Computed values

When the etch step H(g) → H (on its neighbour O), with none of the surface's bonds parted (the first reaction of H• near the Si-O back bond of (*O)2(*S)SiF; S in place of one of the site's O neighbours) on OH-terminated α-cristobalite SiO2(101) (4.9 single silanols/nm²) (A = 1.63 nm² per surface cell) is calculated with r2SCAN+rVV10 (remark: not checked against measurements), the adsorption energy before reaction (negative if bound) is -0.08 eV and the reaction energy (from the separated reactants to the product) is 0.72 eV.
When the etch step (*Si)SiF3 + H2O(g) → *SiH + SiF3(OH)(g) (H2O breaking the last Si-Si back bond; once the site has reacted with 2 F2) on Si(111), with one F on each top Si atom (1.15 nm² cell) is calculated with RPBE//r2SCAN+rVV10 (remark: not checked against measurements; an adsorbed atom starts beneath the surface), the adsorption energy before reaction (negative if bound) is 0.15 eV.